Computed values

Formula & Space group & Method & Result \\
\hline
tetragonal Fe$_{6}$SbSi & P4/mmm & PBEsol+DMFT & maximum PM-phase persistent d-shell moment 2.380 μ_B; largest equal-time local magnetic moment of any d shell 2.610 μ_B \\
orthorhombic ordered HfTa$_{0.5}$Nb$_{0.5}$Si & Immm & PBEsol+DMFT & maximum PM-phase persistent d-shell moment 0.000 μ_B; largest equal-time local magnetic moment of any d shell 1.691 μ_B; quasiparticle mass enhancement 1.022 \\